Calculated properties

## Zn4Se2STe (Pm, no. 6)
Stillinger-Weber (force field) results
volume per atom: 23.6 Å³ per atom

## AgAl (Pm), +1.5% biaxial strain in the (001) plane
PET-OMAD-S (machine-learned potential) results
energy relative to the unstrained structure: 2.872 meV/atom
average in-plane stress (tensile positive): 1.804 GPa

## HfZr3Ru2N6 (P-3m1, no. 164)
MACE-MPA-0 (machine-learned potential) results
formation enthalpy: -0.79 eV atom⁻¹

## MoCrO6 (Pm, no. 6)
PBE+D3(BJ) results
G_Hill: 9.30 GPa
VRH Young's modulus: 24.52 GPa
Voigt-Reuss-Hill Poisson ratio ν_VRH: 0.318

## HfSnS4 (Cmmm, no. 65), uniaxially strained by +1.5% along [100]
DFT (PBEsol) results
maximum first-shell S–neighbour separation r_max: 2.639 angstrom
average lateral strain: -0.198 %

## ScV3FeO8 (Cmc21, no. 36)
PBE+U results
volume per atom: 11.5 Å³ per atom

## Sc2GaAlO6 (Cm, no. 8)
HSEsol results
theoretical band-gap energy: 4.51 eV

## K2TaNbS6 (Fm-3m, no. 225)
DFT (PBE) results
formation enthalpy: -0.97 eV atom⁻¹

## TiWO5 (I4mm, no. 107)
r2SCAN meta-GGA results
formation enthalpy: -2.57 eV atom⁻¹

## NbMo (Pm-3m, no. 221)
r2SCAN meta-GGA results
formation enthalpy: -0.13 eV atom⁻¹

## In6PAs2Sb3 (Cm, no. 8), +1% isotropic strain within the (100) plane
r2SCAN meta-GGA results
D(E) averaged from about 0.4 eV below to about 0.4 eV above EF: 0.406 states/eV per atom
energy relative to the unstrained structure: 1.589 meV/atom
average in-plane stress (tensile positive): 1.034 GPa

## Ba2ZrTiO6 (Fm-3m, no. 225)
DFT-LDA results
theoretical smallest direct gap: 2.315 eV